{"formula": "Mg₃Ge₂", "sg": "#96", "xc": "PET-MAD-S 1.6 (machine-learned potential)", "ΔHf [eV/atom]": -0.15}
{"formula": "Y₂Pd₄GaSn₃", "sg": "#21", "case": "Cu-on-Pd substitution (Cu_Pd) (site 2 of 3), site fraction 1/12", "xc": "PBEsol", "density of electronic states g(E) within roughly 0.4 eV on either side of the Fermi level [states/eV per atom]": 0.493}